{"compound": "GdIn", "space_group": "P4/mmm, No. 123", "method": "r2SCAN", "⟨V_Bader⟩(Gd) [Å^3]": 21.4, "⟨V_Bader⟩(In) [Å^3]": 32.5}
{"compound": "Rb2CeCl4F2", "space_group": "C2/m, No. 12", "method": "r2SCAN+rVV10", "⟨V_Bader⟩(Rb) [Å^3]": 27.3, "⟨V_Bader⟩(Ce) [Å^3]": 16.9, "⟨V_Bader⟩(Cl) [Å^3]": 32.3, "⟨V_Bader⟩(F) [Å^3]": 17.8}
{"compound": "HfTiNbAu", "space_group": "P4mm, No. 99", "method": "r2SCAN", "⟨V_Bader⟩(Hf) [Å^3]": 15.8, "⟨V_Bader⟩(Ti) [Å^3]": 12.0, "⟨V_Bader⟩(Nb) [Å^3]": 20.6, "⟨V_Bader⟩(Au) [Å^3]": 24.6}
{"compound": "Zr3Rh2Au", "space_group": "P4/mmm, No. 123", "method": "r2SCAN", "⟨V_Bader⟩(Zr) [Å^3]": 14.0, "⟨V_Bader⟩(Rh) [Å^3]": 21.8, "⟨V_Bader⟩(Au) [Å^3]": 24.8}
{"compound": "MgCu4Sb", "space_group": "F-43m, No. 216", "method": "r2SCAN", "⟨V_Bader⟩(Mg) [Å^3]": 6.0, "⟨V_Bader⟩(Cu) [Å^3]": 14.3, "⟨V_Bader⟩(Sb) [Å^3]": 24.6}
{"compound": "K2MgH4", "space_group": "I4/mmm, No. 139", "method": "r2SCAN", "⟨V_Bader⟩(K) [Å^3]": 21.6, "⟨V_Bader⟩(Mg) [Å^3]": 6.0, "⟨V_Bader⟩(H) [Å^3]": 14.9}
{"compound": "V2Ni9Sn", "space_group": "P4/mmm", "method": "r2SCAN", "⟨V_Bader⟩(V) [Å^3]": 9.2, "⟨V_Bader⟩(Ni) [Å^3]": 11.6, "⟨V_Bader⟩(Sn) [Å^3]": 14.8}
{"compound": "Sr2Ca2Zn3Si5", "space_group": "P-6m2, No. 187", "method": "r2SCAN", "⟨V_Bader⟩(Sr) [Å^3]": 19.6, "⟨V_Bader⟩(Ca) [Å^3]": 14.2, "⟨V_Bader⟩(Zn) [Å^3]": 20.1, "⟨V_Bader⟩(Si) [Å^3]": 27.7}
{"compound": "TiTa14Nb", "space_group": "Cmmm, No. 65", "method": "r2SCAN", "⟨V_Bader⟩(Ti) [Å^3]": 11.2, "⟨V_Bader⟩(Ta) [Å^3]": 18.5, "⟨V_Bader⟩(Nb) [Å^3]": 17.4}
{"compound": "VCuSn4", "space_group": "P4/mcc, No. 124", "method": "r2SCAN", "⟨V_Bader⟩(V) [Å^3]": 12.8, "⟨V_Bader⟩(Cu) [Å^3]": 15.0, "⟨V_Bader⟩(Sn) [Å^3]": 23.9}
{"compound": "SrAu3Sb", "space_group": "Cmcm, No. 63", "method": "r2SCAN+rVV10", "⟨V_Bader⟩(Sr) [Å^3]": 19.8, "⟨V_Bader⟩(Au) [Å^3]": 24.8, "⟨V_Bader⟩(Sb) [Å^3]": 25.2}
{"compound": "BaPt2GaSn", "space_group": "P4/nmm, No. 129", "method": "r2SCAN", "⟨V_Bader⟩(Ba) [Å^3]": 24.9, "⟨V_Bader⟩(Pt) [Å^3]": 26.4, "⟨V_Bader⟩(Ga) [Å^3]": 15.9, "⟨V_Bader⟩(Sn) [Å^3]": 20.7}